First-principles data

1. (100)-oriented NpRh2Ge2 surface (I4/mmm), 4.0 Å slab: LDA calculated band gap 0.00 eV
2. (101)-oriented NbNi surface (P4/mmm), 13.2 Å slab: HSE06 calculated band gap 0.00 eV
3. (110)-oriented AgCu3 surface (P4/mmm), 11.4 Å slab: HSE03 calculated band gap 0.00 eV
4. BaPt4Si4, film with its surfaces parallel to the (100) planes, thickness t ≈ 13 Å (ordered-cell indices), Ir substitution at the outermost Pt sites: mBEEF calculated band gap 0.00 eV
5. IrSbAs, film with its surfaces parallel to the (001) planes, thickness t ≈ 9 Å (ordered-cell indices), Bi substitution at the outermost As sites: mBEEF calculated band gap 0.00 eV
6. (10-11)-oriented YSi2 surface (P6/mmm), 10.4 Å slab: HISS calculated band gap 0.00 eV [observed: bulk YSi2 (phase not stated): band gap = 0 eV (metallic, no gap)]
7. (11-20)-oriented IrCo2Ni surface (P-6m2), 6.5 Å slab: HSE06 calculated band gap 0.00 eV
8. (111)-oriented Cs2PoAt6 surface (Fm-3m), 20.7 Å slab: HISS calculated band gap 1.99 eV
9. BeHg4Te5 (I-4): HSE06 calculated band gap 0.68 eV
10. NiZn13 (C2/m), (110) surface, 12.0 Å film: HISS calculated band gap 0.00 eV
11. Ta3WRu2 (P4/mmm), (101) surface, 6.0 Å film: HSE06 calculated band gap 0.00 eV
12. Ge3SiC (Cm): HSE06 (remark: doubtful) calculated band gap 0.31 eV
13. ScAuIn, (11-20) film, about 9 Å thick, with Ga for the outermost In: HSE06 calculated band gap 0.00 eV
14. (001)-oriented Pb2O3 surface (Pnma), 8.8 Å slab: HISS calculated band gap 2.21 eV
15. NbRu3Co2Al4 (P4mm), (110) surface, 8.5 Å film: HISS calculated band gap 0.00 eV
16. MoRuIrO6 (P3m1): PBEsol calculated band gap 0.00 eV
17. Nb4V2C3 (P31m): r²SCAN calculated band gap 0.00 eV
18. (100)-oriented Ti2In3 surface (P4/m), 10.1 Å slab: HSEsol calculated band gap 0.00 eV
19. MgNiSn2 (Cmmm), (100) surface, 4.6 Å film: LDA calculated band gap 0.00 eV
20. BaRuIrGe2 (I-4m2): HISS calculated band gap 0.00 eV
21. (110)-oriented Nb8Rh surface (I4/mmm), 20.5 Å slab: HSE06 calculated band gap 0.00 eV
22. (100)-oriented Ru4Ir4Ni surface (I4/mmm), 8.0 Å slab: HSE12s calculated band gap 0.00 eV
23. (010)-oriented FeIr5 surface (Cm), 6.8 Å slab: HSE12s calculated band gap 0.00 eV
24. (001)-oriented SrMg2Pt surface (Cmcm), 4.1 Å slab: HSE06 calculated band gap 0.00 eV
25. Na2CuN (P4/mmm): HSE06 (remark: doubtful) calculated band gap 0.32 eV
26. RbIF (I4/mmm): HISS+SOC calculated band gap 2.71 eV
27. (11-20)-oriented Ba2PtPdGa6 surface (R-3m), 9.8 Å slab: WC calculated band gap 0.00 eV
28. InBiTe (Pnma): PBEsol calculated band gap 0.27 eV
29. Ir2Sb2TeS (P21): HSE06 calculated band gap 1.48 eV
30. (11-20)-oriented MgCd3S3Se surface (P3m1), 10.4 Å slab: PBEsol calculated band gap 1.79 eV
31. (110)-oriented Zr3ZnIn2 surface (P4/mmm), 8.7 Å slab: PBEsol calculated band gap 0.00 eV
32. FeCoPt6Cu8 (P-1): HSE06 calculated band gap 0.00 eV